First-principles data

OH-terminated amorphous SiO2 (4.1 OH nm⁻²), Cl atom (bonded to Hf; accepting an H bond from O; one of 4 alike) of intact adsorbed HfCl4, adsorption density 0.69 nm⁻² by r²SCAN+rVV10 (remark: one small patch, and a learned potential made the glass; the surface is metastable, as it has a lower form) -> bond length Cl-Hf 2.44 Å, hydrogen-bond length from H to its acceptor (accepted from O) 2.35 Å, height above the adsorbate-free surface's top heavy atom -0.1 Å
bare InP (110) substrate, Cl atom (bonded to Hf, and to In of the surface; one of 2 alike) of intact adsorbed HfCl4, adsorption density 0.68 nm⁻² by r²SCAN+rVV10 -> bond length Cl-Hf 2.50 Å, bond length Cl-In (to the surface) 2.69 Å, height above the adsorbate-free surface's top heavy atom 1.5 Å
hydroxylated monoclinic ZrO2(-111), with 4.5 bridging OH per nm², Cl atom (in Cl3Hf; bonded to Hf) of the adsorbed product of the step O-H* + HfCl4 → O-HfCl3* + HCl, coverage 0.75 per nm² by r²SCAN+rVV10 (remark: the product may have lower forms) -> bond length Cl-Hf 2.38 Å, height above the adsorbate-free surface's top heavy atom 2.7 Å
aminated m-HfO2(001) (3.8 μ-NH2 nm⁻², 3.8 μ-OH nm⁻²), Cl atom (in Cl3Hf; bonded to Hf; accepting an H bond from N; one of 2 alike) of the adsorbed product of the step N-H* + HfCl4 → N-HfCl3* + HCl, adsorption density 0.95 nm⁻² by r²SCAN+rVV10 (remark: the surface is metastable, as it has a lower form; the product may have lower forms) -> bond length Cl-Hf 2.41 Å, hydrogen-bond length from H to its acceptor (accepted from N) 2.57 Å, height above the adsorbate-free surface's top heavy atom 1.9 Å
uncovered (111) face of copper, Cl atom (bonded to Hf) of intact adsorbed HfCl4, adsorption density 1.14 nm⁻² by r²SCAN+rVV10 -> bond length Cl-Hf 2.33 Å, height above the adsorbate-free surface's top heavy atom 3.6 Å
O-covered Mo(110) (0.50 ML, threefold sites, 2×1), Cl atom (bonded to Hf, and to Mo of the surface) of intact adsorbed HfCl4, adsorption density 0.89 nm⁻² by r²SCAN+rVV10 (remark: at best metastable, as a reacted form is lower) -> bond length Cl-Hf 2.48 Å, bond length Cl-Mo (to the surface) 2.65 Å, height above the adsorbate-free surface's top heavy atom 1.4 Å
AlN(0001), with three F for every four top Al atoms, Cl atom (bonded to Hf; one of 2 alike) of intact adsorbed HfCl4, coverage 1.00 per nm² by r²SCAN+rVV10 (remark: the slab has an unscreened polarization field; a bond of the surface opens) -> bond length Cl-Hf 2.29 Å, height above the adsorbate-free surface's top heavy atom 2.9 Å
bare GaAs (110) substrate, Cl atom (bonded to Hf, and to Ga of the surface; one of 2 alike) of intact adsorbed HfCl4, adsorption density 0.74 nm⁻² by r²SCAN+rVV10 -> bond length Cl-Hf 2.44 Å, bond length Cl-Ga (to the surface) 2.60 Å, height above the adsorbate-free surface's top heavy atom 1.5 Å
uncovered (0001) face of ruthenium, Cl atom (bonded to Hf, and to 2 Ru of the surface; one of 2 alike) of intact adsorbed HfCp2Cl2, adsorption density 0.99 nm⁻² by r²SCAN+rVV10 (remark: at best metastable, as a reacted form is lower) -> bond length Cl-Hf 2.66 Å, shortest bond length Cl-Ru (to the surface) 2.51 Å, longest bond length Cl-Ru (to the surface) 2.52 Å, height above the adsorbate-free surface's top heavy atom 2.1 Å
bare β-Si3N4 (10-10) surface, Cl atom (in Cl2Hf; bonded to Hf, and to Si of the surface) of reacted HfCl4 (split into Cl2Hf (on N and Si) and 2 × Cl (on Si)), adsorption density 0.76 nm⁻² by r²SCAN+rVV10 (remark: other products may be lower) -> bond length Cl-Hf 2.73 Å, bond length Cl-Si (to the surface) 2.21 Å, height above the adsorbate-free surface's top heavy atom 2.4 Å
clean a-Al2O3 slab, Cl atom (in Cl3Hf; bonded to Hf, and to Al of the surface) of reacted HfCl4 (split into Cl3Hf (on Al and O) and Cl (on Al)), adsorption density 0.90 nm⁻² by r²SCAN+rVV10 (remark: one small patch, and a learned potential made the glass; other products may be lower) -> bond length Cl-Hf 2.51 Å, bond length Cl-Al (to the surface) 2.30 Å, height above the adsorbate-free surface's top heavy atom 1.9 Å
uncovered (110) face of tungsten, Cl atom (in Cl3Hf; bonded to Hf) of the adsorbed product of the step HfCl4 → HfCl3* + Cl*, adsorption density 0.88 nm⁻² by r²SCAN+rVV10 (remark: the product may have lower forms) -> bond length Cl-Hf 2.34 Å, height above the adsorbate-free surface's top heavy atom 4.1 Å
ZnO(0001) (wurtzite, hydroxylated, 5.6 bridging OH/nm²), Cl atom (in Cl3Hf; bonded to Hf, and to Zn of the surface; one of 2 alike) of the adsorbed product of the step O-H* + HfCl4 → O-HfCl3* + HCl, adsorption density 0.92 nm⁻² by r²SCAN+rVV10 (remark: the slab has an unscreened polarization field; the product may have lower forms) -> bond length Cl-Hf 2.61 Å, bond length Cl-Zn (to the surface) 2.36 Å, height above the adsorbate-free surface's top heavy atom 1.1 Å
Ge(100)-(2×1):H,OH with one of each on every dimer and all OH along the same edge of the row, Cl atom (in Cl3Hf; bonded to Hf; one of 3 alike) of the adsorbed product of the step O-H* + HfCl4 → O-HfCl3* + HCl, adsorption density 0.78 nm⁻² by r²SCAN+rVV10 (remark: the product may have lower forms) -> bond length Cl-Hf 2.42 Å, height above the adsorbate-free surface's top heavy atom -0.2 Å
TiSi2(001) (Strukturbericht C54, clean surface), Cl atom (bonded to Hf) of intact adsorbed HfCl4, adsorption density 0.64 nm⁻² by r²SCAN+rVV10 (remark: the thin slab distorts; the surface is metastable, as it has a lower form; partly dissociated, with a bond stretched by over 18%) -> bond length Cl-Hf 2.38 Å, height above the adsorbate-free surface's top heavy atom 3.5 Å